First-principles data

We ran PET-OMat-S (machine-learned potential) on a neutral Se vacancy (site 1 of 3) in ordered PbS0.625Se0.375 (Pmm2) (32-atom supercell, referenced to the pure elements) and found that its formation energy is 2.12 eV.
We ran PBEsol on a neutral Sr vacancy in SrLaSi4 (I-4m2) (30-atom cell, from the pure elements) (remark: doubtful) and found that its formation energy is 3.07 eV.